1. a-InGaZnO<sub>4</sub> obtained at a quenching rate of 270 K ps⁻¹, O atom (bonded to 1 In, 2 Ga and 1 Zn; to 1 In and 2 Ga without the defect; 2.51 Å from the defect) at interstitial H (charge -1; as H on metal; nearest metals Ga at 1.6 Å, Ga at 2.2 Å, In at 2.2 Å, Ga at 2.8 Å and Zn at 3.0 Å): r²SCAN (remark: not checked against measurements; a learned potential made the glass; usually not the lowest form at this charge; without the cell's charged background, about 0.2 eV higher per unit of positive charge; with the core hole its sign may differ) initial-state chemical shift of the O 1s binding energy from its mean in the defect-free film -0.21 eV, initial-state ΔBE(O 1s) vs. the same atom without the defect -0.24 eV